First-principles data

Within r2SCAN ΔSCF on r2SCAN+rVV10 geometries, a surface Ta atom (bonded to 5 N and H, and to C of the adsorbate; 0.7 Å below the adsorbate-free surface's top heavy atom) beside intact adsorbed SiMe3(NHSiMe3) on uncovered, distorted (100) face of TaN in its cubic phase (coverage 0.65 per nm²) (remark: its lab check passed, but had no case like this; the thin slab distorts; the surface is metastable, as it has a lower form; the slab is probably too thin, so it may be 0.4 eV off; its calibration, in a metal, may not carry over; at best metastable, as a reacted form is lower) is found to have a Ta 4f7/2 BE (vs. E_F, one-point calibration to experiment) of 23.85 eV.